Simulation summary

Heusler ZrCo2Al (on the lattice of ZrCo2Ga) was studied in PET-OMat-S (machine-learned potential), where its bulk modulus K equals 155 GPa.
Yb4As2O in I4/mmm was studied in DFT (r2SCAN), where its cell volume per atom equals 21.4 A^3/atom.
Within DFT (r2SCAN), La2Pd3ZnSb4 in P-4m2 (on the lattice of La2Ni3ZnSb4) is found to have a density of states N(E) averaged over approximately EF ± 0.2 eV of 0.325 states/eV per atom.
KBa2O6I in R-3 was studied in hybrid DFT (HSE06), where its a equals 6.228 Å, its c equals 14.58 Å, its calculated density equals 5.459 g/cm3 and its average nearest-neighbor distance equals 2.106 Å.
Within r2SCAN+D3(BJ), InGeS3 in C2/m (at 1 GPa) is found to have a cell volume per atom of 21.9 A^3/atom.
Mn6ZnGe in P-6m2 was studied in DFT (PBEsol), where its density of states N(E) averaged over approximately EF ± 0.2 eV equals 1.411 states/eV per atom, its degree of spin polarisation around EF equals 53.26 % and its largest local spin magnetic moment μ_spin equals 1.160 Bohr magnetons.
Co7Pt in Fm-3m (+1% biaxial strain in the (001) plane) was studied in rMGGAC, where its theoretical band-gap energy equals 0.00 eV.
Within hybrid DFT (HSE06), Rb2ZnGeSe4 in P4/nbm is found to have a theoretical band-gap energy of 2.40 eV.
Within SCAN, SnMgS2 in I-42d is found to have a mh* (harmonic average over directions) of 0.734 m_e.
Within DFT (PBEsol), MnAu8Cu2 in C2/m (-0.75% biaxial strain in the (100) plane) is found to have a first-shell Au bond distance (max.) of 3.046 Å and an out-of-plane strain normal to (100) of 1.244 %.
BaSr2RhO5 in Immm was studied in PBEsol+DMFT, where its highest long-lived on-site d-electron moment in the paramagnetic (PM) phase equals 0.432 Bohr magnetons, its largest instantaneous d-shell magnetic moment equals 1.378 Bohr magnetons and its ratio of the quasiparticle effective mass to the band mass equals 1.463.
Within MS1, monoclinic yttrium(III) oxide in C2/m is found to have an electron effective mass m* of 1.10 m_e.
Within SOGGA11, Mn3GeN2 in P63/mmc is found to have a cell volume per atom of 10.2 A^3/atom.
CuAg5As2S8 in C2 (at 0.5 GPa) was studied in hybrid DFT (HSE06), where its first-shell As bond distance (max.) equals 2.209 Å and its volume strain εV equals -0.891 %.
Rb3NbSe2Te2 in Fmm2 was studied in DFT (PBEsol), where its electron effective mass m* equals 0.93 m_e.
COSe in R3m (+4.5% biaxial strain in the (10-10) plane, other dimensions held) was studied in rVV10, where its E_strained − E_unstrained equals 6.063 meV/atom and its mean biaxial stress (tension positive) equals 0.782 GPa.